a-Hf$_{16.67}$O$_{66.67}$Si$_{16.67}$, Sb$_{\mathrm{Si}}$ by HSE (remark: this method missed its lab check; a learned potential made the glass) => std. dev. over sites, vertical level vs. VBM, +1 → 0 0.14 eV, std. dev. over sites, vertical level vs. VBM, 0 → +1 0.17 eV, std. dev. over sites, vertical level vs. VBM, 0 → -1 0.85 eV, std. dev. over sites, vertical level vs. VBM, -1 → 0 0.49 eV
a-N$_{18.18}$O$_{45.45}$Si$_{36.36}$, Cu$_{\mathrm{i}}$ by HSE (remark: this method missed its lab check in oxides; a learned potential made the glass; HSE06 spreads holes too much in silica) => std. dev. over sites, vertical level vs. VBM, +2 → +1 0.41 eV, std. dev. over sites, vertical level vs. VBM, 0 → +1 1.17 eV, std. dev. over sites, vertical level vs. VBM, 0 → -1 0.99 eV, std. dev. over sites, vertical level vs. VBM, -1 → 0 0.59 eV